Simulation summary

Formula & Symmetry & System & Method & Remark & Result & lab value \\
\hline
cubic potassium cesium antimonide & - & - & r2SCAN+rVV10 & - & volumetric mass density 3.54 g cm⁻³; cohesive energy E$_{c}$ 1.95 eV per atom & - \\
TaFeSi & P$\bar{6}$2m & - & r²SCAN & - & net spin moment 0.00 Bohr magnetons per atom & - \\
Mn$_{2}$CoSb & Imm2 & - & r²SCAN & - & volume per atom 15.2 Å^3/atom & - \\
CaEuP2 & P-62m & - & r2SCAN+rVV10 & the magnetic order is undecided & net spin moment 1.74 Bohr magnetons per atom & - \\
ZnSc2Te4 & Fd-3m & - & HSE06 with spin-orbit coupling & - & HSE06 band gap reduction due to spin-orbit coupling 0.19 eV & - \\
ScHI & R$\bar{3}$m & - & vdW-DF3-opt2 & - & net spin moment 0.00 Bohr magnetons per atom & - \\
KNi$_{4}$Be$_{2}$As$_{2}$ & P4/mmm & - & PBEsol & - & volumetric mass density 5.65 g cm⁻³; N(E$_{F}$) 0.40 per eV per atom & - \\
TiIrZnAl & F-43m & - & r²SCAN & - & E$_{f}$ -0.74 eV per atom & - \\
MgV2H6 & I4/mmm & - & HSE06 & - & E$_{f}$ -0.35 eV per atom & - \\
UPt$_{2}$B & P6$_{2}$22 & - & r²SCAN & - & maximum local moment m$_{max}$ 2.41 μB; J$_{s}$ 0.00 T; absolute spin polarisation at the Fermi level 0.0 %; energy gain of the FM state over the most stable alternative spin configuration -6 meV per magnetic atom & - \\
LuNiAl$_{2}$ & Cmcm & - & r²SCAN & - & volumetric mass density 7.14 g cm⁻³; E$_{hull}$ (compound itself excluded from the hull) -42 meV/atom; cohesive energy E$_{c}$ 4.72 eV per atom; N(E$_{F}$) 0.38 per eV per atom & - \\
LiNdS$_{2}$ & R$\bar{3}$m & - & PBE & 4f levels left out & calculated E$_{gap}$ 1.74 eV & - \\
Cs$_{5}$Cd$_{2}$Tl$_{10}$ & C2/m & - & r2SCAN+rVV10 & - & calculated E$_{gap}$ 0.00 eV & - \\
orthorhombic LaTiO3 & Pnma & - & r²SCAN & - & volumetric mass density 6.27 g cm⁻³; E$_{hull}$ (compound itself excluded from the hull) -18 meV/atom; cohesive energy E$_{c}$ 6.95 eV per atom; N(E$_{F}$) 0.09 per eV per atom & - \\
La$_{2}$SeS$_{2}$ & Pnma & - & HSE06 & - & calculated E$_{gap}$ 1.26 eV & - \\
BaSO$_{3}$ (barium sulfite) & P2$_{1}$/m & - & HSE06 & - & net spin moment 0.00 Bohr magnetons per atom & - \\
FeSBr & Pca2$_{1}$ & - & r2SCAN+rVV10 & - & volume per atom 25.2 Å^3/atom & - \\
RbFeTe$_{2}$ & C2/c & - & r2SCAN+rVV10 & - & volumetric mass density 4.73 g cm⁻³; E$_{hull}$ (compound itself excluded from the hull) -13 meV/atom; cohesive energy E$_{c}$ 3.32 eV per atom & - \\
cubic BaF2 & Fm-3m & - & r2SCAN+rVV10 & - & E$_{f}$ -4.22 eV per atom & formation enthalpy -1207.1 kJ/mol (298 K) \\
Be$_{3}$O(CN$_{2}$)$_{2}$ & P3m1 & compare: mixture & BEEF-vdW against the same mixture & - & BEEF-vdW decomposition energy ΔE$_{d}$ (compound minus competing-phase mixture) 86 meV/atom & - \\
CeRu2B2 & #70 & - & r²SCAN & - & maximum local moment m$_{max}$ 0.65 μB; J$_{s}$ 0.09 T; absolute spin polarisation at the Fermi level 61 %; energy gain of the FM state over the most stable alternative spin configuration 4 meV per magnetic atom & - \\
KFeSi$_{2}$O$_{6}$ & Fdd2 & - & PBE & - & calculated E$_{gap}$ 1.96 eV & - \\
Cs$_{2}$NbF$_{6}$ & C2/m & - & PBE & - & net spin moment 0.11 Bohr magnetons per atom & - \\
CrAs2O7 & P21 & - & r2SCANh & - & net spin moment 0.20 Bohr magnetons per atom & - \\